Calculated properties

At the HSE12s level, La₃CdO [#221] shows a GH of 36.97 GPa, a modulus of elasticity (Hill average) of 92.92 GPa, a stiffness matrix element C11 of 114.5 GPa, a stiffness matrix element C12 of 38.22 GPa, a stiffness matrix element C44 of 36.23 GPa and a νH of 0.257.
At the r²SCAN level, KAsF₆ (potassium hexafluoroarsenate) [#148] (uniaxial [0001] strain of +3%, laterally clamped) shows an energy difference ΔE with respect to the unstrained lattice of 1.445 meV/atom and a longitudinal stress in uniaxial tension (+) or compression (−) of 1.045 GPa.
According to LDA, Ta2RhNiCu2Al2 [P-4m2] has a near-Fermi-level density of states (DOS, window half-width ≈ 0.2 eV) of 0.350 states/eV per atom.
At the PBEsol level, ZnCaBa [#107] shows a near-Fermi-level density of states (DOS, window half-width ≈ 0.2 eV) of 0.935 states/eV per atom, a ⟨vF⟩ of 3.817 10⁵ m/s, a GH of 13.91 GPa, a modulus of elasticity (Hill average) of 34.00 GPa, a stiffness matrix element C11 of 40.25 GPa and a stiffness matrix element C12 of 11.00 GPa.
At the LDA level, Sc₄As₃S [#65] shows a near-Fermi-level density of states (DOS, window half-width ≈ 0.2 eV) of 0.229 states/eV per atom.
According to HISS, In₄AlP₄Sb [#1] has a hardness (Vickers, empirical estimate) of 5.860 GPa, a longitudinal acoustic velocity (polycrystalline average) of 5.132 km/s, an aggregate shear-wave velocity VS of 2.864 km/s and an elastic-constant Debye temperature TD of 321.7 K.
According to r2SCAN+D3(BJ), Sc₂Se₃ (scandium(III) selenide) [#164] (same cell size and shape as Sc₂S₃) has a mean distance to the closest neighbouring atom of 2.590 Å and an average distance from the Se site to the atoms in its nearest-neighbour shell of 2.652 Å.
According to PBEsol, CuFr₅O₂Te [#123] (remark: doubtful: the gap is so narrow that the bands may be inverted) has a directionally averaged hole effective mass (harmonic mean) of 1.932 m_0.
According to LDA, AlSiO₃ [#162] has a directionally averaged hole effective mass (harmonic mean) of 0.825 m_0.
According to r²SCAN, PtBa₄P [#10] has a lattice parameter a of 7.881 Å, a cell parameter along the b axis of 4.626 Å, a lattice parameter c of 8.028 Å, a mass per unit volume of 4.399 g cm⁻³, a mean distance to the closest neighbouring atom of 3.131 Å and a mean nearest-neighbour (NN) distance of platinum for a coordination number of 6 of 3.161 Å.
At the MN15-L level, ZrHf₃Se₅Te₃ [#156] (same cell size and shape as Hf₃TiSe₅Te₃) shows a near-Fermi-level density of states (DOS, window half-width ≈ 0.4 eV) of 0.217 states/eV per atom.
According to PET-OMat-S (machine-learned potential), PdRuSc₂ [#123] has a bulk modulus K of 120 GPa.